Computed values

| Formula | System | Theory | Remark | Result |
|---|---|---|---|---|
| a-SiO2 with an OH site density of 4.1 sites/nm² | reaction O-H* + GaCl3 → O-GaCl2* + HCl, 1.45 nm² cell, gas at 10 Pa | transition-state theory on HSE06-D3(BJ)//r²SCAN+rVV10 | r2SCAN+rVV10 missed its lab check on sticking probabilities; one patch of a glass that a learned potential made; the adsorbed and transition states count from slightly different forms of the surface; the reference surface relaxed to a lower form; the slab has a lower form | Arrhenius activation energy referenced to the adsorbed state at 250 °C 0.77 eV; log10[k(250 °C)/s⁻¹] for the adsorbed precursor state reacting 4.4 |
| NH2/NH-terminated amorphous Si3N4 (4.3 NH2/nm², 4.3 NH/nm²) | reaction NH2* + OctSH → C8H17S* + NH3 (OctSH = 1-octanethiol), 2.33 nm² cell, gas at 10 Pa | transition-state theory on r²SCAN+rVV10 | this method missed its lab check on sticking probabilities; its edge-sharing tetrahedra may be unusually reactive; one patch of a glass that a learned potential made; the slab has a lower form | Arrhenius activation energy referenced to the adsorbed state at 250 °C 1.16 eV; log₁₀ of the Arrhenius prefactor for the surface reaction starting from the adsorbed state, in s⁻¹, at 250 °C 11.8; log10[k(250 °C)/s⁻¹] for the adsorbed precursor state reacting 0.6; lg(k_rev/s⁻¹), T = 250 °C 1.1; base-10 logarithm of the reactive sticking coefficient, 250 °C -9.6 |